According to r²SCAN+rVV10, tetragonal Sr$_2$Zn$_3$Al$_4$Si (P$\bar{4}$m2, No. 115) has an average DOS within approximately ±0.2 eV of the Fermi level of 0.286 states/eV per atom.
At the r²SCAN+SOC level, trigonal MgYAlSi$_2$ (P3m1, No. 156) shows an average DOS within approximately ±0.2 eV of the Fermi level of 0.145 states/eV per atom.
According to r²SCAN+SOC, tetragonal Al$_5$GaSn (P4/mmm, No. 123) (constrained to the Mg$_5$GaSn lattice) has an average DOS within approximately ±0.2 eV of the Fermi level of 0.436 states/eV per atom.
According to r²SCAN+SOC, hexagonal VRh$_3$ (P6$_3$/mmc, No. 194) has an average DOS within approximately ±0.2 eV of the Fermi level of 0.590 states/eV per atom.
According to DFT (PBEsol), orthorhombic ordered Ga$_{0.5}$Al$_{1.5}$NP (Cmm2, No. 35) has an average DOS within approximately ±0.2 eV of the Fermi level of 0.136 states/eV per atom, a modulus of rigidity (Hill average) of 61.24 GPa, a modulus of elasticity (Hill average) of 157.4 GPa, a Poisson's ratio (Voigt–Reuss–Hill average) of 0.285, a Vickers hardness predicted by an empirical model of 9.247 GPa and a polycrystalline longitudinal sound velocity of 7.800 km/s.
At the vdW-DF-C09 level, monoclinic Sc$_3$Se$_2$S$_2$ (C2/m, No. 12) (+3% (001) biaxial strain, out-of-plane dimension fixed) shows an average DOS within approximately ±0.2 eV of the Fermi level of 0.331 states/eV per atom.
According to r2SCAN meta-GGA, monoclinic PbHg$_4$Te$_3$Se$_2$ (C2/m, No. 12) has an average DOS within approximately ±0.2 eV of the Fermi level of 0.345 states/eV per atom.
According to HSE06 hybrid DFT, rhombohedral In$_4$N$_2$PAs (R3m, No. 160) has an average DOS within approximately ±0.2 eV of the Fermi level of 0.083 states/eV per atom.
At the HSE06 hybrid DFT level, tetragonal Mg$_4$GaSn (P4/mmm, No. 123) shows an average DOS within approximately ±0.2 eV of the Fermi level of 0.312 states/eV per atom.
According to DFT (PBEsol), tetragonal Y$_4$InZn (P4/mmm, No. 123) has an average DOS within approximately ±0.2 eV of the Fermi level of 1.175 states/eV per atom, a modulus of rigidity (Hill average) of 30.28 GPa, a modulus of elasticity (Hill average) of 76.45 GPa, a C$_{11}$ of 84.79 GPa, a C$_{12}$ of 26.50 GPa and a C$_{13}$ of 46.92 GPa.
At the OFR2 level, hexagonal LaAuSn (P6$_3$mc, No. 186) (-1% isotropic strain within the (0001) plane) (remark: doubtful: the average over energy may be far from the value at the Fermi level itself, and can even change the other way) shows an average DOS within approximately ±0.2 eV of the Fermi level of 0.243 states/eV per atom.
According to OFR2, CrB-type yttrium monosilicide has an average DOS within approximately ±0.2 eV of the Fermi level of 0.509 states/eV per atom and an avg. Fermi velocity v$_F$ of 4.465 10⁵ m/s.
According to r2SCAN meta-GGA, CrPdNi4 (F-43m) (on the lattice of WPdNi4) has an average DOS within approximately ±0.2 eV of the Fermi level of 1.731 states/eV per atom, a degree of spin polarisation around E$_F$ of 0.95 % and a max. atomic spin moment m$_s$ of 3.347 μ_B.
According to DFT (PBEsol), tetragonal SrAgGaGe$_2$ (I$\bar{4}$m2, No. 119) has an average DOS within approximately ±0.2 eV of the Fermi level of 0.287 states/eV per atom, a free-carrier plasma energy averaged over all directions of 3.298 eV, an in-plane Drude plasma frequency of 3.292 eV, a Drude ħω_p (c-axis component) of 3.311 eV, a direction-averaged resistivity scaling figure of merit (ρ$_{0λ}$) of 30.35 10⁻¹⁶ Ω m² and a basal-plane ρλ of 30.98 10⁻¹⁶ Ω m².
According to TM, cubic ScAgCd$_2$ (Fm$\bar{3}$m, No. 225) (+1.6% (111) biaxial strain, out-of-plane dimension fixed) has an average DOS within approximately ±0.2 eV of the Fermi level of 0.451 states/eV per atom, an avg. Fermi velocity v$_F$ of 5.571 10⁵ m/s, a strain energy per atom of 5.391 meV per atom and an average in-plane stress (tensile positive) of 3.195 GPa.
At the WC level, hexagonal La$_2$CuSi$_3$ (P$\bar{6}$m2, No. 187) shows an average DOS within approximately ±0.2 eV of the Fermi level of 0.571 states/eV per atom.